Computed values

Within DFT (PBE), the (010) surface of Ba2AlSb [Amm2] (10.5 Å film) is found to have a surface energy γ of 0.60 J/m².
monoclinic FeCo5(001) [P2/m] (film thickness 6.0 Å) was studied in PET-OMat-S (machine-learned potential), where its surface energy γ equals 2.12 J/m².